Compound, Space group, Case, Method, Calculated band-gap energy [eV], experiment
Zn5S2Te3, Imm2, -, HSE, 1.82, -
BiCuS4Zr, Imma, under 1 GPa, r²SCAN, 0.38, -
Al2BaCu2Mg, P-3m1, -, HISS+SOC, 0.00, -
Zr2Fe2Al, Immm, +3% uniaxial strain along [100], HSE12, 0.00, -
ordered Hf0.25Zr0.75Br2, R3m, -, HSE06+D3, 1.16, -
Ge8PbSi3, P3m1, -, HSE, 0.00, -
Hf2N2S, P-3m1, "uniaxial strain ∥ [0001]: +2.25%, transverse dimensions constant", AM05, 0.82, -
V2MoTe6, C2/m, -0.75% uniaxial strain along [010], HSE06+D3(BJ), 0.00, -
2H-CuO2Sc, P63/mmc, "uniaxial strain ∥ [1-100]: -3%, transverse dimensions constant", r²SCAN, 2.45, unstrained CuO2Sc (phase not stated): optical gap = 3.3 eV
ordered KBaAs0.25P0.75, P-43m, -, HSE, 1.70, -
GaAl3BSb5, R3m, -, r²SCAN, 0.00, -
B1 zinc oxide, -, -, SCAN+rVV10, 1.47, ZnO (P63mc): band gap = 3.44 eV
AlGe, Cmc21, -, TM, 0.00, -
ordered GaSe0.75S1.25, P1, (001) plane strained biaxially by +1.2%, optB86b-vdW, 0.86, -
ScIr2Ga, Fm-3m, -, GGA-PBEsol, 0.00, -
molybdenum diarsenide, P-6m2, lattice fixed to that of CrAs2, SCAN, 0.00, "unstrained MoAs2 (C2/m): band gap = 0 eV (a metal, no gap)"
Al8Co3Ni, Pm-3m, -, GGA-PBEsol, 0.00, -
herzenbergite (tin monosulfide), -, (001) plane strained biaxially by +1.5%, HSE, 1.47, unstrained SnS (Pnma): band gap = 1.1 eV
Bi2Sr2Zn, Cmc21, -, r²SCAN0, 1.16, -
CoAuIn3, P3m1, at 9 GPa, HSE, 0.00, -
F6SnTi, Fm-3m, lattice fixed to that of SnHfF6, HSE, 4.91, -
MgLaY, Cmcm, -, r²SCAN, 0.00, -
ordered In0.25Ga0.5Al0.25P, P-4m2, -, r²SCAN+D3(BJ), 1.72, -
CuCl3, C2/m, -, HISS, 1.90, -
AlBNP, Pmm2, uniaxially strained by -2.4% along [001], HSE, 0.00, -
CdGaF6, R-3, -, r²SCAN, 0.00, -
NaS2Sc, R-3m, -, GW (G0W0@r²SCAN), 3.42, -
AgCaNiSi2, F222, -, HSE, 0.00, -
B4InN5, Imm2, -, OFR2, 1.95, -
Ba4Hf3O10, I4/mmm, +2.25% shear strain between [100] and [001], HSE, 5.16, -
Pt3Se8Sn, C2/m, -, r²SCAN+D3(BJ)-ATM, 0.27, -
Sc2O2S, P-3m1, "+3% biaxial strain in the (0001) plane, other dimensions held", LDA, 1.85, -